Simulation summary

We ran rev-vdW-DF2 on the reaction CH2CCHCH* → CHCHCCH* + H* on Ru(10-15) and found that its C-H bond length in the transition state (breaking bond) is 1.67 Å, its imaginary frequency of the transition state (magnitude, rigid slab) is 682 cm^-1, its net QTAIM charge on the adsorbate in the transition state is -0.95 e and its ZPE correction to the forward barrier is -0.16 eV.
We ran rev-vdW-DF2 on the decomposition step of surface-bound cyclic CCH(O)CH2CH2CCHCH2CH to cyclic CCH(O)CH2CH2CCHCHCH plus adsorbed H on Rh(111) and found that its C-H bond length in the transition state (breaking bond) is 1.22 Å, its imaginary frequency of the transition state (magnitude, rigid slab) is 420 cm^-1, its net QTAIM charge on the adsorbate in the transition state is -0.70 e and its ZPE correction to the forward barrier is -0.11 eV.
We ran rev-vdW-DF2 on CH3CH(CH3)N* → CH3C(CH3)N* + H* on Cu(111) and found that its C-H bond length in the transition state (breaking bond) is 1.57 Å, its imaginary frequency of the transition state (magnitude, rigid slab) is 1018 cm^-1, its net QTAIM charge on the adsorbate in the transition state is -0.69 e and its ZPE correction to the forward barrier is -0.19 eV.
When Mo(CH2CHCHCH2)2* → Mo(CH2CHCHCH2)(CH2CHCCH2)* + H* on Mo(110) is calculated with rev-vdW-DF2 (remark: the barrier may be far too high, as the path may not begin at the reactant's lowest pose), the C-H bond length in the transition state (breaking bond) is 1.51 Å, the imaginary frequency of the transition state (magnitude, rigid slab) is 924 cm^-1, the net QTAIM charge on the adsorbate in the transition state is -1.94 e and the ZPE correction to the forward barrier is -0.13 eV.
We ran rev-vdW-DF2 on CH2CC* + O* → CHCC* + OH* on W(110) and found that its C-H bond length in the transition state (breaking bond) is 1.63 Å, its forming H-O bond distance at the TS is 1.17 Å, its imaginary frequency of the transition state (magnitude, rigid slab) is 1227 cm^-1, its net QTAIM charge on the adsorbate in the transition state is -2.29 e and its ZPE correction to the forward barrier is -0.13 eV.
When the reaction cyclo[C(CH2CH3)CH2CH2CHCH]* → EtCpH* + H* on Ir(111) (EtCpH: 1-ethylcyclopentadiene) is calculated with rev-vdW-DF2, the C-H bond length in the transition state (breaking bond) is 1.46 Å, the imaginary frequency of the transition state (magnitude, rigid slab) is 695 cm^-1, the net QTAIM charge on the adsorbate in the transition state is -0.01 e and the ZPE correction to the forward barrier is -0.09 eV.